Simulation summary

Within HSE06, O on C's site with added H near the interface of nitrided SiO2 on the polar faces of 4H-SiC (6.8 Å into the 4H-SiC from interface 1, the Si face, (0001), of 4H-SiC against nitrided SiO2) (remark: one site in one model; the passivant doesn't stay bonded at the defect) is found to have a total spin magnetisation in charge state +1 of 0.00 μB.

an O vacancy with added H and F near the interface of monoclinic HfO2(001) on amorphous SiO2 (0.2 Å from interface 1 in m-HfO2) was studied in HSE06 (remark: one site in one model), where its total spin magnetisation in charge state -2 equals 0.00 μB.

a Si dangling bond (backed by two O and one Si) with added O near the interface of SiO2 on Si(001) (model 2) (at a depth of 0.9 Å in amorphous SiO2 from interface 1) was studied in HSE06 (remark: one site in one model; the passivant also bonds to other atoms), where its total spin magnetisation in charge state -1 equals 0.00 μB, its O–Si bond length, the shortest bond of the O atom, in charge state -1 equals 1.610 Å and its net atomic charge on the O atom from IAO population analysis, charge state -1 equals -0.93 e.